First-principles data

[scalar-relativistic ωB97M-V] pair of neutral In atoms in vacuum, lowest state found, impact parameter b = 0, vs. Ecm (remark: not checked against measurements): distance of closest approach at 1 eV = 2.177 Å, distance of closest approach at 3 eV = 2.019 Å, distance of closest approach at 10 eV = 1.773 Å, distance of closest approach at 30 eV = 1.517 Å, distance of closest approach at 100 eV = 1.238 Å, distance of closest approach at 300 eV = 0.981 Å
[scalar-relativistic LDA] Na–Xe pair (neutral atoms, isolated), lowest state found, impact parameter b = 0, vs. Ecm (remark: not checked against measurements): distance of closest approach at 1000 eV = 0.523 Å
[scalar-relativistic PBE0] Al–Cr pair (neutral atoms, isolated), lowest state found, impact parameter b = 0, vs. Ecm (remark: not checked against measurements): distance of closest approach at 1000 eV = 0.4325 Å, distance of closest approach at 3000 eV = 0.2831 Å
[scalar-relativistic LDA] P–Pb pair (neutral atoms, isolated), lowest state found, impact parameter b = 0, vs. Ecm (remark: not checked against measurements): distance of closest approach at 300 eV = 0.842 Å, distance of closest approach at 1000 eV = 0.602 Å, distance of closest approach at 3000 eV = 0.4195 Å
[scalar-relativistic PBE0] C–Ba pair (neutral atoms, isolated), lowest state found, impact parameter b = 0, vs. Ecm (remark: not checked against measurements): distance of closest approach at 1 eV = 1.592 Å, distance of closest approach at 3 eV = 1.507 Å, distance of closest approach at 10 eV = 1.344 Å, distance of closest approach at 30 eV = 1.147 Å, distance of closest approach at 100 eV = 0.899 Å, distance of closest approach at 300 eV = 0.658 Å
[scalar-relativistic PBE0] Cd–Pt pair (neutral atoms, isolated), lowest state found, impact parameter b = 0, vs. Ecm (remark: not checked against measurements): distance of closest approach at 300 eV = 0.995 Å, distance of closest approach at 1000 eV = 0.748 Å, distance of closest approach at 3000 eV = 0.551 Å
[scalar-relativistic r²SCAN] Ni–Bi pair (neutral atoms, isolated), lowest state found, impact parameter b = 0, vs. Ecm (remark: not checked against measurements; lacks spin-orbit coupling, which matters here): distance of closest approach at 1 eV = 1.895 Å, distance of closest approach at 3 eV = 1.797 Å, distance of closest approach at 10 eV = 1.620 Å, distance of closest approach at 30 eV = 1.403 Å, distance of closest approach at 100 eV = 1.145 Å, distance of closest approach at 300 eV = 0.908 Å
[scalar-relativistic r²SCAN] K–In pair (neutral atoms, isolated), lowest state found, impact parameter b = 0, vs. Ecm (remark: not checked against measurements): distance of closest approach at 1 eV = 2.357 Å, distance of closest approach at 3 eV = 2.090 Å, distance of closest approach at 10 eV = 1.744 Å, distance of closest approach at 30 eV = 1.430 Å, distance of closest approach at 100 eV = 1.100 Å, distance of closest approach at 300 eV = 0.831 Å
[scalar-relativistic ωB97M-V] S–Sb pair (neutral atoms, isolated), lowest state found, impact parameter b = 0, vs. Ecm (remark: not checked against measurements): distance of closest approach at 1 eV = 1.763 Å, distance of closest approach at 3 eV = 1.701 Å, distance of closest approach at 10 eV = 1.565 Å, distance of closest approach at 30 eV = 1.363 Å, distance of closest approach at 100 eV = 1.074 Å, distance of closest approach at 300 eV = 0.816 Å
[scalar-relativistic Hartree-Fock] Be–Ir pair (neutral atoms, isolated), lowest state found, impact parameter b = 0, vs. Ecm (remark: not checked against measurements; lacks spin-orbit coupling, which matters here): distance of closest approach at 3 eV = 1.483 Å, distance of closest approach at 10 eV = 1.277 Å, distance of closest approach at 30 eV = 1.046 Å, distance of closest approach at 100 eV = 0.795 Å
[scalar-relativistic LDA] Cd–Ir pair (neutral atoms, isolated), lowest state found, impact parameter b = 0, vs. Ecm (remark: not checked against measurements): distance of closest approach at 300 eV = 0.983 Å, distance of closest approach at 1000 eV = 0.743 Å, distance of closest approach at 3000 eV = 0.548 Å
[scalar-relativistic CCSD(T)] F–Lu pair (neutral atoms, isolated), lowest state found, impact parameter b = 0, vs. Ecm (remark: not checked against measurements): distance of closest approach at 1 eV = 1.398 Å, distance of closest approach at 3 eV = 1.360 Å, distance of closest approach at 10 eV = 1.263 Å, distance of closest approach at 30 eV = 1.104 Å, distance of closest approach at 100 eV = 0.883 Å, distance of closest approach at 300 eV = 0.687 Å